Computed values

Task: estimate the r2SCAN+rVV10 result for $\mathrm{S_{Te}}$ (site 3 of 4) in trigonal MoNb$_2$Se$_2$Te$_4$ in P3m1 (1/16 substitution).
Answer: a 3.528 Å, unit cell dimension c 21.28 Å, mean dopant–neighbour distance over the 3 closest atoms 2.422 Å and ΔV$_{atom}$/V$_{atom}$ -0.833 %

Q: What does r2SCAN+rVV10 give for triclinic ordered WTe$_{0.75}$Se$_{2.25}$ in P1?
A: The calculated density is 8.648 g/cc, the mean NN distance is 2.612 Å, the a is 6.653 Å, the b-axis lattice constant is 6.760 Å, the unit cell dimension c is 8.746 Å and the average nearest-neighbor distance around Te (CN = 2) is 2.807 Å.

Q: What does PBEsol give for Y substituting for Dy in DyNi2P2 in I4/mmm (1 in 5)?
A: The electronic density of states near the Fermi level (within about 0.4 eV) is 1.083 states/eV per atom, the spin polarisation near the Fermi level is -64.53 %, the cell spin magnetic moment is 18.49 Bohr magnetons and the largest on-site spin moment is 4.696 Bohr magnetons.

Q: What does LDA give for orthorhombic ordered Hf$_{0.75}$Zr$_{0.25}$O$_2$ in Pmm2?
A: The calculated maximum gap around the Fermi energy is 4.378 eV and the calculated highest occupied to lowest unoccupied eigenvalue gap is 4.378 eV.

Q: What does PET-OMat-S (machine-learned potential) give for hexagonal SnPtY in P$\bar{6}$2m?
A: The B$_0$ is 106 GPa.

Task: estimate the r2SCAN+rVV10+SOC result for a neutral Ba vacancy (14-fold site) in Ba3SrMg4 in P4/mmm (32-atom cell).
Answer: electronic density of states near the Fermi level (within about 0.4 eV) 0.980 states/eV per atom

Task: estimate the rVV10 result for $\mathrm{v_{O}}^{0}$ (next to 2 Bi) in tetragonal Bi$_4$BaO$_6$Cl$_2$ in I4/mmm (supercell size: 26 atoms).
Answer: electronic density of states near the Fermi level (within about 0.4 eV) 0.108 states/eV per atom

Task: estimate the BEEF-vdW result for $\mathrm{B_{i}}^{0}$ in orthorhombic CuRu$_4$Ta$_3$ in Pmmm (pure-element reservoirs, 32-atom supercell) (remark: doubtful: it includes the strain energy of another functional's geometry).
Answer: energy of formation 0.91 eV